Simulation summary

With r²SCAN+rVV10, we obtain for antimony(III) bromide (P-31m, #162) a bulk modulus K of 13 GPa.

Calculations on Cu$_{3}$PTe$_{4}$ (P-43m, #215) with MACE-MPA-0 (machine-learned potential) yield a bulk modulus K of 45 GPa.

With PET-OMat-S (machine-learned potential), we obtain for PbPt$_{2}$Y (P6$_{3}$/mmc, #194) a bulk modulus K of 108 GPa.

Calculations on Pd$_{3}$Ni$_{3}$Ta$_{2}$Mg$_{4}$ (P4/mmm, #123) with HSE yield a bulk modulus K of 120 GPa.

With MACE-MPA-0 (machine-learned potential), we obtain for Ti6In2O (P-3m1) (started as P-3m1) a bulk modulus K of 124 GPa.

Calculations on InCdAg$_{6}$ (P4/mmm, #123) with PET-OMat-S (machine-learned potential) yield a bulk modulus K of 82 GPa.

Calculations on Al$_{2}$NiRu (P4/mmm, #123) with GAM yield a bulk modulus K of 172 GPa.

Calculations on Bi$_{4}$P$_{3}$Se (Pm, #6) with GGA-PBEsol yield a bulk modulus K of 55 GPa.

With GGA-PBEsol, we obtain for NbCuO$_{3}$ (C2/m, #12) a bulk modulus K of 46 GPa.

Calculations on calcium gallium sulfide (I422, #97) with MACE-MPA-0 (machine-learned potential) yield a bulk modulus K of 40 GPa.

With PET-MAD-S 1.6 (machine-learned potential), we obtain for Hg2Mg3SSe4 (R3m) a bulk modulus K of 48 GPa.

Calculations on Mo$_{4}$WNb (Cmmm, #65) with r²SCAN yield a bulk modulus K of 265 GPa.

Calculations on HgPd$_{2}$Sc$_{3}$ (P4/mmm, #123) with GGA-PBEsol yield a bulk modulus K of 107 GPa.

Calculations on HoAgRb$_{2}$F$_{6}$ (P4/mmm, #123) with SevenNet-0 (machine-learned potential) yield a bulk modulus K of 34 GPa.

With MACE-MPA-0 (machine-learned potential), we obtain for WPt2Ni2 (C2/m) a bulk modulus K of 268 GPa.

Calculations on L12 ScIr3 (Pm-3m) (at 2 GPa) with BEEF-vdW yield a bulk modulus K of 244 GPa.

With MACE-MPA-0 (machine-learned potential), we obtain for Ag4Ir5 (I4/mmm) a bulk modulus K of 173 GPa.

Calculations on RhFeNb$_{6}$ (Pm-3, #200) with PET-OMat-S (machine-learned potential) yield a bulk modulus K of 195 GPa.

With GGA-PBEsol, we obtain for AlRu$_{4}$Nb (F-43m, #216) a bulk modulus K of 255 GPa.

With PET-OMat-S (machine-learned potential), we obtain for W$_{3}$Ta$_{2}$ (I4/mmm, #139) a bulk modulus K of 248 GPa.

With GGA-PBEsol, we obtain for Al$_{5}$Ru (P-3m1, #164) a bulk modulus K of 104 GPa.

Calculations on rock-salt YAs (Fm-3m) with GGA-PBEsol yield a bulk modulus K of 83 GPa.

Calculations on Al$_{3}$Ni$_{2}$Co (P4/mmm, #123) with SevenNet-0 (machine-learned potential) yield a bulk modulus K of 172 GPa.

With SOGGA, we obtain for Zr2CdAl (P4/mmm) a bulk modulus K of 104 GPa.

Calculations on In$_{3}$Ti$_{2}$Hf$_{3}$ (Immm, #71) with PET-MAD-S 1.6 (machine-learned potential) yield a bulk modulus K of 94 GPa.

Calculations on CdAuLaAs$_{2}$ (P3m1, #156) with vdW-DF2 yield a bulk modulus K of 41 GPa.

Calculations on KAlTe2 (C2/c) with HSE yield a bulk modulus K of 12 GPa.

Calculations on InPd$_{4}$Co (Cmmm, #65) with GGA-PBEsol yield a bulk modulus K of 179 GPa.

Calculations on C$_{6}$H$_{12}$CuN$_{2}$O$_{8}$ (P-1, #2) with r²SCAN+D3(BJ) yield a bulk modulus K of 18 GPa.

With PET-OMAD-S (machine-learned potential), we obtain for BiInZnTe (R3m, #160) a bulk modulus K of 38 GPa.

Calculations on NiPt$_{5}$Fe$_{4}$ (P4/mmm, #123) with PET-OMat-S (machine-learned potential) yield a bulk modulus K of 182 GPa.

Calculations on SnCdMg$_{2}$Se$_{4}$ (Fmmm, #69) with SevenNet-l3i5 (machine-learned potential) yield a bulk modulus K of 55 GPa.